a regular Si-N bond near the interface of nitrided SiO2 on the polar faces of 4H-SiC, 0.3 Å into the amorphous SiO2 from interface 1, the Si face, (0001), of 4H-SiC against nitrided SiO2, total charge 0, reaction: Si-N + NH3 → Si-NH2 + H-N | DFT (r2SCAN) (remark: one path at one site in one model; not checked against measurements) | energy of the initial state relative to the neutral site alone and NH3 in the gas 0.11 eV | energy of the final state relative to the neutral site alone and NH3 in the gas 2.31 eV